DFT results

Q: What does r²SCAN+U give for a (10-10)-oriented hexagonal perovskite RbNiCl3 surface (terminated by Rb over Cl, from the bulk band edges)?
A: The E_vac − E_CBM is 2.9 eV.

Task: estimate the r²SCAN+rVV10 with HSE06 band edges result for the point defect Li_Zn in leiteite ZnAs2O4 (in the growth that favours it most) (remark: further charges may be stable).
Answer: defect formation energy with EF halfway between the VBM and CBM 0.39 eV

Q: What does r²SCAN give for a (10-11)-oriented trigonal MoAl5 surface (space group #150) (terminated by 3 Al (out of 7 Al) over 2 Al and, on the other side, terminated by 4 Al (out of 7 Al) over 2 Al)?
A: The surface energy averaged over both terminations is 1.68 J/m² and the mean direction-averaged surface stress (tensile positive) is 0.9 N/m.

Q: What does r²SCAN with HSE06 band edges give for the point defect F_O in orthorhombic BaY2O4 (space group #62) (site 4c at 0.38 0.25 0.52, in the growth that favours it most)?
A: The defect formation energy with EF halfway between the VBM and CBM is -1.10 eV.

Q: What does r²SCAN+rVV10 give for BaSr3Ir (space group Pmn21)?
A: The E_exf per unit area is 41.6 meV Å⁻², the layer exfoliation energy (ΔE_exf) is 252 meV/atom, the monolayer DOS at EF is 0.84 per eV per atom, the monolayer work function is 2.47 eV and the monolayer thickness between outermost atomic centers is 4.94 angstrom.

Task: estimate the r²SCAN result for the (11-20) surface of LiNbO3-type MgTiO3 (space group R3c) (ending in O over O and O).
Answer: ESS − EV (filled surface states) 0.36 eV and mean of the two principal surface stresses (tension positive) 0.8 N/m

Q: What does r²SCAN with HSE06 band edges give for the point defect O_N in monoclinic GaAl7N8 (space group #8) (site 4b at 0.15 0.25 0.17, in the growth that favours it most)?
A: The defect formation energy with EF halfway between the VBM and CBM is 0.50 eV.

Q: What does r²SCAN with HSE06 band edges give for Be vacancy in ZnBeGe2N4 (space group I-4) (in equilibrium with the phases into which the crystal would decompose) (remark: further charges may be stable)?
A: The defect formation energy with EF halfway between the VBM and CBM is 4.62 eV.

Task: estimate the r²SCAN+rVV10 with HSE06 band edges result for the point defect V_Ga in hexagonal GaS.
Answer: E_ZPL (hole capture, initial charge -3) 2.05 eV, E_rel (h⁺ capture at q = -3) 0.40 eV, average vibrational quantum for hole capture by a center of charge -3 22 meV, classical activation barrier to radiationless hole capture at a centre of charge -3 1.71 eV, PL band maximum ħω_max for radiative capture of a VBM hole in charge state -3 1.65 eV and emission FWHM at 300 K for hole capture in charge state -3 0.35 eV

Task: estimate the r²SCAN result for a (10-110)-oriented rhombohedral ScHf4N5 surface (space group #166) (terminated by ScHf4N5 over ScHf4N5).
Answer: mean of the two principal surface stresses (tension positive) 4.1 N/m

Task: estimate the r²SCAN with HSE06 band edges result for Zn vacancy in AgZnPO4 (space group P21/c) (remark: further charges may be stable).
Answer: (-1/-2) double acceptor level above the valence band 2.32 eV and (-1/-2) double acceptor level below the conduction band 1.27 eV

Q: What does r²SCAN+rVV10 with HSE06 band edges give for the point defect Mg_Cd in cubic MgCd3Te4 (space group #215) (in the growth that favours it most)?
A: The charge-state 0 formation energy (EF at the VB maximum) is 0.01 eV.